DFT (r2SCAN) predicts that Ba2Mg3Si4 (C2/m) has a shear modulus G of 42 GPa and a Young modulus of 100 GPa.

DFT (r2SCAN) gives AgNiY (Cmcm) a shear modulus G of 33 GPa and a Young modulus of 88 GPa.

DFT (r2SCAN) gives N5Ta4 (I4/m) a shear modulus G of 182.4 GPa and a Young modulus of 458 GPa.

r²SCAN+rVV10 predicts that CdIn2Se2S2 (F-43m) has a shear modulus G of 21 GPa and a Young modulus of 57 GPa.

r²SCAN+rVV10 gives Sc5Bi4Se (I4/mmm) a shear modulus G of 40 GPa and a Young modulus of 100 GPa.

DFT (r2SCAN) predicts that CaSe3Zn2 (Cc) has a shear modulus G of 13 GPa and a Young modulus of 36 GPa.

r²SCAN+rVV10 predicts that IrGa2 (Fm-3m) has a shear modulus G of 29 GPa and a Young modulus of 81 GPa.

DFT (r2SCAN) predicts that AgCo4Sc5 (P4/mmm) has a shear modulus G of 57 GPa and a Young modulus of 141 GPa.